Within r2SCAN+rVV10, an isolated Zn adatom on single-layer MoSe2 is found to have a d(ad–Se), shortest, most stable site of 3.31 Å, a height above the topmost atom of the clean surface at the most stable adsorption site of 2.70 Å, a Bader charge at the lowest-energy site of 0.07 e and an absolute Hirshfeld spin moment of the adatom at its most stable site of 0.00 μB.